At the r²SCAN+rVV10 level, CdBeTe2 (#33) shows a mass per unit volume of 5.63 g cm⁻³, a formation energy with respect to competing phases of 18 meV/atom and an E_coh of 3.03 eV atom⁻¹.